Calculated properties

Crystal, Space group, System, Functional, Remark, Result
amorphous InGaZnO_x (In/Ga/Zn molar ratio 1/1/2), -, "O atom (neighbours Ga at 1.85 Å (which has 4 O), Zn at 1.99 Å (3 O), Zn at 2.07 Å (3 O), Zn at 2.10 Å (4 O); 2.45 Å from the defect) at an O vacancy (charge 0; the missing O was bonded to 1 Ga and 3 Zn; nearest metals Ga at 1.4 Å, Zn at 1.7 Å, Zn at 1.7 Å, Zn at 2.3 Å and Zn at 3.3 Å), 1 eV smearing, energy calibration from the experimental ZnO peak position", LAK with a full core hole on r2SCAN geometries, such values missed their lab check; a learned potential made the glass, onset of the O K-edge absorption (where the cross-section reaches 0.25 Mb) 531.93 eV; centroid of the O K-edge absorption (over 528 to 548 eV) 538.60 eV; peak energy of the O K-edge absorption (the only peak) 534.6 eV
2H-MoS2, P63/mmc, "vacancy of S, net spin 0 μB at charge 0 and 1 μB at charge -1", HISS, may be a broken-symmetry spin state; such values missed their lab check, emission width at 0 K (electron capture at charge 0) 0.12 eV; emission width at 0 K (hole capture at charge -1) 0.14 eV
bare AlN(10-10), -, "F atom (bonded to C; F-C 1.34 Å; one of 6 alike) of intact adsorbed octafluorocyclobutane, coverage 1.08 per nm²", r2SCAN ΔSCF on r2SCAN+rVV10 geometries, "its lab check passed, but had no case like this; less sure, as electrons probably drifted into a level that the hole pulls down", "core-level F 1s binding energy (from the vacuum level of the adsorbate-free surface, calibrated to one measured line) 694.26 eV"
Si(110) surface with all other sites capped by H, -, "band of the wag of GeH2 bonded to Ge and Si (mixed with the bend of SiH bonded to three Si; one mode per cell) at the reacting site after the step Ge2H6(g) → Ge2H5* + H* (at two bonded surface atoms (bare Si and bare Si)), 1.3 nm² supercell", r2SCAN+rVV10, the product may have lower forms, share of the named motion in the band 47 %
the reaction Si2Cl6* → SiCl2SiCl3* + Cl* on Co/Si-terminated CoSi(100) precovered with 3.4 PF3 per nm², -, 1.17 nm² cell, harmonic transition-state theory on rev-vdW-DF2, "this method missed its lab check on clean surfaces' barriers; may be too fast, as any rise to the separated fragments isn't counted", "log10 of the forward rate constant in s⁻¹ (200 °C) 11.0; log10 of the forward rate constant in s⁻¹ (300 °C) 11.3; log10 of the forward rate constant in s⁻¹ (400 °C) 11.5; log10 of the reaction probability per collision from the gas (300 °C, if the layer doesn't block it) 0.0"
gas-phase protolysis Ta((CH3)3CN)(N(CH3)2)3 + H2O2 → Ta((CH3)3CN)(N(CH3)2)2(OOH) + HN(CH3)2, -, -, ωB97X-D3(BJ), -, Ta-O distance (new bond in the first product) 2.01 Å; Ta-O Mayer bond order (new bond in the first product) 1.09; Hirshfeld charge on the Ta in the first product 0.67 e; H-N distance (new bond in the second product) 1.01 Å; H-N Mayer bond order (new bond in the second product) 0.98
Mg-doped tetragonal (P42/nmc) Hf0.75Zr0.25O2 with Mg on 6.25% of cation sites and compensating vacancies on 3.12% of O sites, -, "zero external stress, random alloy modelled by one Hf23Zr7Mg2O62 SQS", r2SCAN, "not checked against measurements; the tetragonal cell is distorted, and is tetragonal only on average", mean optical permittivity 4.65
the gas-phase oxidative addition Ir(Me-amd)(CO) + CH3OH → IrH(Me-amd)(CH3O)(CO), -, "Me-amd: N,N'-dimethylacetamidinate", PW6B95-D3(BJ)//ωB97X-D3(BJ), the same calculation in ωB97M-V missed its lab check on transition metals' reaction enthalpies, reaction enthalpy at 298 K -119.9 kJ/mol
gallium nitride (GaN), -, "Al–vacancy complex (Al_Ga–V_Ga), spin-polarized, total moment 2 μB at charge state +1 and 3 μB at charge state 0, not the lowest-energy structure but a metastable one at charge state +1", HISS, "may be a broken-symmetry spin state; the spin is unsure; the carrier's state changes on the way, so the curve is extrapolated; the carrier changes its orbital on the way; such barriers missed their lab check, and real ones can be far lower", Marcus capture barrier (electron capture at charge +1) 1.78 eV
non-crystalline In-Ga oxide of metal composition In:Ga = 1:1, -, "In atom (neighbours O at 2.01, 2.12, 2.13, 2.23 and 2.27 Å; nearest metal Ga at 3.37 Å; 2.29 Å from the defect) at an O vacancy (charge +2; the missing O was bonded to 3 In and 1 Ga; nearest metals In at 2.1 Å, Ga at 2.2 Å, In at 2.3 Å, In at 2.6 Å and Ga at 3.4 Å)", r2SCAN ΔSCF, "not checked against measurements; a learned potential made the glass; without the cell's charged background, about 0.2 eV higher per unit of positive charge", core-level In 3d binding-energy shift (relative to its element's mean in the defect-free film) 0.31 eV
amorphous-phase TiSi2O6, -, "one N2 molecule, at one cell's bottleneck, in a ring of 1 Ti, 7 Si and 8 O atoms, centred 1.7 Å from the nearest atom of the undisturbed glass, closest contact N to O 2.64 Å", r2SCAN+rVV10, not checked against measurements; a learned potential made the glass, "barrier to permeation (highest point of the easiest path through the glass, relative to the free gas) 0.97 eV; barrier to diffusion (highest point of the easiest path through the glass, relative to the lowest site) 1.35 eV; zero-point correction to the barrier to permeation 0.06 eV"
bare wurtzite ZnO(10-10), -, "reaction SiCl4 → SiCl3* + Cl* (dissociative adsorption), 1.34 nm² surface cell", HSE06-D3(BJ)//r2SCAN+rVV10, not checked against measurements, "adsorption energy before reaction (negative if bound) -0.80 eV; reaction energy (from the separated reactants to the product) -2.83 eV; reaction energy (from the separated reactants to the product, at the best site found) -2.92 eV"